First-principles data

the reaction HI* → H* + I* on Mo(110) precovered with 2.3 acac per nm² (1.75 nm² cell, acac: acetylacetonate) was studied in RPBE//rev-vdW-DF2 (remark: the layer has a lower arrangement that the search missed; any barrier to entering the layer is left out; the saddle is mainly another motion than the bond's breaking), where its energy of the transition state relative to the gas-phase reactant equals 0.89 eV.
the reaction Ni(CO)4* → Ni(CO)3* + CO* on Al/Ni-terminated NiAl(110) precovered with 4.3 C2H5 per nm² (0.94 nm² cell) was studied in rev-vdW-DF2 (remark: this method missed its lab check on clean surfaces' barriers; the layer rearranges into a higher form than its reference, and a lower one may exist; any barrier to entering the layer is left out), where its energy of the transition state relative to the gas-phase reactant equals -0.98 eV.
the formation of C₂H₅* and I* from CH₃CH₂I* on the Ir(111) slab with EtCp preadsorbed at a surface density of 1.9 nm⁻² (1.61 nm² cell) was studied in RPBE//rev-vdW-DF2 (remark: any barrier to entering the layer is left out; further bonds break past the saddle), where its energy of the transition state relative to the gas-phase reactant equals 0.49 eV.
Within RPBE//rev-vdW-DF2, SiHCl₃* dissociation into SiCl₃* and H* on Si-terminated NbSi₂(101̄2) with 6.5 preadsorbed Br atoms per nm² (1.53 nm² cell) (remark: the barrier may be too high, as the path starts above the reactants' lowest state; the surface itself rearranges; the layer rearranges into a higher form than its reference, and a lower one may exist) is found to have an energy of the transition state relative to the gas-phase reactant of 2.59 eV.
Within RPBE//rev-vdW-DF2, the reaction tmeda* → CH₃N(CH₂)CH₂CH₂N(CH₃)CH₃* + H* on Co/Si-terminated CoSi₂(110) (tmeda: tetramethylethylenediamine) is found to have an energy of the transition state relative to the gas-phase reactant of 1.03 eV.
dissociation of adsorbed SiH₃N(CH₃)₂ into SiH₂N(CH₃)₂* and H* on Si-terminated TaSi₂(101̄2) bearing 7.9 CH₃ per nm² (1.53 nm² cell) was studied in rev-vdW-DF2 (remark: this method missed its lab check on clean surfaces' barriers; the layer has a lower arrangement that the search missed; the surface itself rearranges), where its energy of the transition state relative to the gas-phase reactant equals 0.35 eV.
Within r2SCAN+rVV10//rev-vdW-DF2, the surface reaction WOF₄(ad) → WF₄(ad) + O(ad) on the Si termination of tetragonal WSi₂(112) in the presence of preadsorbed Si (14.5 atoms per nm²) (1.24 nm² cell) (remark: the same calculation in rev-vdW-DF2 missed its lab check on clean surfaces' barriers; the search may have missed a lower arrangement of the layer; only an estimate, as no saddle converged) is found to have an energy of the transition state relative to the gas-phase reactant of -0.49 eV.
the reaction Ni(Me-amd)2* → Ni(CH3NC(CH3)NCH2)(Me-amd)* + H* on Ni/Si-terminated NiSi(111) precovered with 3.9 I per nm² (1.54 nm² cell, Me-amd: N,N'-dimethylacetamidinate) was studied in optB88-vdW//rev-vdW-DF2 (remark: the same calculation in rev-vdW-DF2 missed its lab check on clean surfaces' barriers; the barrier may be far too high, as the path may not begin at the reactant's lowest pose; the layer rearranges into a higher form than its reference, and a lower one may exist), where its energy of the transition state relative to the gas-phase reactant equals -2.39 eV and its energy of the transition state less that on the clean surface, both relative to the gas equals 1.15 eV.
the elementary step CH₃OH* → CH₂OH* + H* on CO-covered Ru(101̄5) with 8.9 preadsorbed CO per nm² (1.35 nm² cell) was studied in r2SCAN+rVV10//rev-vdW-DF2 (remark: the same calculation in rev-vdW-DF2 missed its lab check on clean surfaces' barriers; the barrier may be too high, as the path starts above the reactants' lowest state; the layer rearranges into a higher form than its reference, and a lower one may exist; the search may have missed a lower arrangement of the layer; any barrier to entering the layer is left out), where its energy of the transition state relative to the gas-phase reactant equals -0.49 eV.
SiH₃Cl(ads) → SiH₃(ads) + Cl(ads) over Cl-precovered (8.5 per nm²) Co/Si-terminated CoSi(100) (1.17 nm² cell) was studied in rev-vdW-DF2 (remark: this method missed its lab check on clean surfaces' barriers; the saddle has no imaginary mode on a rigid slab; the layer rearranges into a higher form than its reference, and a lower one may exist), where its energy of the transition state relative to the gas-phase reactant equals 2.97 eV.
Within rev-vdW-DF2, the reaction Rh(Me-amd)(CO)2* → Rh(Me-amd)(CO)* + CO* on Rh(111) precovered with 10.2 H per nm² (1.57 nm² cell, Me-amd: N,N'-dimethylacetamidinate) (remark: this method missed its lab check on clean surfaces' barriers) is found to have an energy of the transition state relative to the gas-phase reactant of -3.15 eV and an energy of the transition state less that on the clean surface, both relative to the gas of 0.22 eV.
Within rev-vdW-DF2, the reaction Ti(CH3CH(CH3)O)4* → Ti(CH3CH(CH3)O)3(CH3C(CH3)O)* + H* on Si-terminated C54-TiSi2(111) precovered with 13.2 H per nm² (1.82 nm² cell) (remark: this method missed its lab check on clean surfaces' barriers; the layer has a lower arrangement that the search missed; the surface itself rearranges; the layer rearranges into a higher form than its reference, and a lower one may exist; the search may have missed a lower arrangement of the layer; may include a further rebuilding of the surface) is found to have an energy of the transition state relative to the gas-phase reactant of -0.24 eV and an energy of the transition state less that on the clean surface, both relative to the gas of 0.53 eV.
Cl elimination from adsorbed SiH₂Cl₂ to adsorbed SiH₂Cl on Si-terminated PtSi(011) (lattice axes b < a < c) carrying 17.7 Pt/nm² (1.58 nm² cell) was studied in RPBE//rev-vdW-DF2 (remark: the path may rise further; only an estimate, as no saddle converged; further bonds break past the saddle), where its energy of the transition state relative to the gas-phase reactant equals 0.37 eV.
Within optB88-vdW//rev-vdW-DF2, the reaction CF3CHCHC(CF3)O* → CF3CCHC(CF3)O* + H* on Al/Cu-terminated θ-CuAl2(101) (remark: the same calculation in rev-vdW-DF2 missed its lab check) is found to have an energy of the transition state relative to the gas-phase reactant of -1.04 eV.
Within optB88-vdW//rev-vdW-DF2, RuF₅* dissociation to RuF₄* + F* on the Ru/Si termination of CsCl-type RuSi(110), Cl-precovered at 6.2 nm⁻² (0.97 nm² cell) (remark: the same calculation in rev-vdW-DF2 missed its lab check on clean surfaces' barriers; the saddle has no imaginary mode on a rigid slab; the surface itself rearranges; the search may have missed a lower arrangement of the layer) is found to have an energy of the transition state relative to the gas-phase reactant of -3.11 eV and an energy of the transition state less that on the clean surface, both relative to the gas of 0.67 eV.
the reaction AlH3(N(CH3)3)* → AlH2(N(CH3)3)* + H* on Al-terminated Al3Ta(110) precovered with 3.6 N(CH3)2 per nm² (1.4 nm² cell) was studied in optB88-vdW//rev-vdW-DF2 (remark: the same calculation in rev-vdW-DF2 missed its lab check on clean surfaces' barriers; the layer rearranges into a higher form than its reference, and a lower one may exist; any barrier to entering the layer is left out; only an estimate, as no saddle converged), where its energy of the transition state relative to the gas-phase reactant equals -0.65 eV.